Calculated properties

- W(110)-(2×1)-O (θ = 1/2, 3-fold hollow sites), surface W atom (bonded to O and 10 W, and to 2 O of the adsorbate; 1.1 Å below the adsorbate-free surface's top heavy atom) beside reacted RuO4 (split into O2Ru (on W) and 2 × O (on W)), adsorbate coverage of 0.88 per nm²: RPBE ΔSCF on r²SCAN+rVV10 geometries (remark: its lab check passed, but had no case like this; other products may be lower) EB(W 4f7/2) (EF = 0, calibrated to one experimental line) 31.91 eV, binding energy offset of the tungsten 4f7/2 photoemission peak from the substrate's own peak 0.52 eV